Compound; Symmetry; System; Method; Remark; Result; measured
rhombohedral Ag1 Ca2 Cl6 Li1; R3; at 1.5 GPa; LAK; doubtful; hole mass (harmonic mean over directions) 4.019 m_e; -
NbRh4Al; F-43m; on the lattice of NbCo4Al; LDA; -; theoretical band gap 0.00 eV; -
orthorhombic S3 Zr1; Cmcm; -; DD-r2SCANH; -; theoretical smallest direct gap 2.137 eV; S3 Zr1 (ZrSe3 type, P21/m): smallest direct gap = 2.57 eV (single crystal, E perpendicular to b, optical absorption)
Hf3V2Se9Te; P3m1; -; HSE06; -; "density of states within about 0.4 eV of the Fermi level 0.133 states/eV per atom; spin polarisation near the Fermi level 43.75 %; largest spin moment on one atom 1.809 μB"; -
tetragonal Cs1 Hg2 P1; I41/amd; -; r2SCAN; -; density of states within about 0.2 eV of the Fermi level 0.573 states/eV per atom; -
monoclinic O2 Si1; C2/m; -; evGW0@PBEsol; -; theoretical band gap 9.02 eV; O2 Si1 (phase not stated): band gap = 9.0 eV (indirect)
rhombohedral Cr1 Cs1 Te2; R3m; at 1.5 GPa; SCAN; -; volume 31.2 Å³ per atom; -
gamma′-Co4N; -; +2% uniaxial strain along [001]; PBEsol; -; theoretical band gap 0.00 eV; -
Zn8AlGa; C2/m; -; LDA; -; density of states within about 0.2 eV of the Fermi level 0.291 states/eV per atom; -
cubic C1 O2; Pa-3; at 1 GPa; HSE06+D3; -; theoretical band gap 8.68 eV; -
TiFeNiZn; F-43m; -; PET-OMat-S (machine-learned potential); -; bulk modulus 164 GPa; -
tetragonal Mn1 Ni2 V1; I4/mmm; -; MACE-MPA-0 (machine-learned potential); -; lowest optical phonon at the zone centre (negative if imaginary) 163.3 cm⁻¹; -
cubic Mg2 O1 Sc6; Fm-3m; -1.2% biaxial strain in the (001) plane; r2SCAN+D3(BJ)-ATM; -; volume 20.3 Å³ per atom; -
ScRh5Sb; P4/mmm; on the lattice of ScPd5Sb; r2SCAN; -; density of states within about 0.2 eV of the Fermi level 0.950 states/eV per atom; -
orthorhombic Ge1 Ni4 P3 Sr2; Amm2; -; MACE-MPA-0 (machine-learned potential); -; volume 16.5 Å³ per atom; -
hexagonal Kr; P63/mmc; -; QSGW; -; "theoretical smallest direct gap 12.49 eV; median energy of the optical transitions 18.19 eV"; Kr (solid, Fm-3m): band gap = 11.7 eV (from Wannier series limit, n=2 and 3 lines, optical exciton series)
orthorhombic Au2 Ga1 Mg2; Immm; -; r2SCAN; -; volume 18.7 Å³ per atom; -
trigonal Hf2 Nb1 Se2 Te4; P3m1; -; HSE06+D3(BJ); -; density of states within about 0.2 eV of the Fermi level 0.254 states/eV per atom; -
cubic Li1 Os1 Sn1 V1; F-43m; -; optB88-vdW; -; energy of formation -0.20 eV per atom; -
MnFe2Si; Fm-3m; +3% biaxial strain in the (001) plane, other dimensions held; PBEsol; -; "density of states within about 0.2 eV of the Fermi level 0.968 states/eV per atom; mean Fermi velocity 1.342 10⁵ m/s; spin polarisation near the Fermi level 95.65 %; largest spin moment on one atom 2.471 μB; energy relative to the unstrained cell 28.65 meV/atom; mean in-plane stress, positive in tension 14.00 GPa"; -
monoclinic Hf2 Mn2 Si4 V1 Zr1; Cm; -; MGGAC; doubtful: the average over energy may be far from the value at the Fermi level itself, and can even change the other way; density of states within about 0.2 eV of the Fermi level 0.610 states/eV per atom; -
tetragonal Co1 Fe3 Ni6 Pd2; P4mm; +1.5% biaxial strain in the (110) plane; HSEsol; -; net moment 1.46 μB per atom; -
hexagonal Pt1 Re2 Se2 Te4; P-6m2; -; HSE06; doubtful: it includes the strain energy of another functional's geometry; energy of formation 0.09 eV per atom; -
tetragonal Ge2 Mg2 S1 Te3; P4/mmm; -; r2SCAN; -; volume 24.7 Å³ per atom; -
Mn3Cu2Ag3; Immm; -; PET-OMat-S (machine-learned potential); -; energy of formation 0.21 eV per atom; -
orthorhombic Au1 Cu1 Pd4 Sn2; Pmmm; -4.5% biaxial strain in the (001) plane; r2SCAN; -; lowest optical phonon at the zone centre (negative if imaginary) 46.35 cm⁻¹; -
Cs2PoBr6; Fm-3m; -; PBEsol; -; theoretical band gap 2.44 eV; -
SmSF; P4/nmm; at 16 GPa; HSE06; -; largest spin moment on one atom 4.911 μB; -
2H-CuAlO2; -; +1.5% biaxial strain in the (10-10) plane; r2SCAN; -; "energy relative to the unstrained cell 6.485 meV/atom; mean in-plane stress, positive in tension 7.107 GPa"; -
rhombohedral Co1 Ir2 Zr4; R-3m; -; r2SCAN; -; volume 19.4 Å³ per atom; -
Cu4P2O9; Pnma; on the lattice of Ni4P2O9; HSE06; -; largest spin moment on one atom 0.783 μB; -
triclinic C8H7ClO2Ru; P-1; at 4 GPa; HSE06+D3; -; theoretical smallest direct gap 3.925 eV; -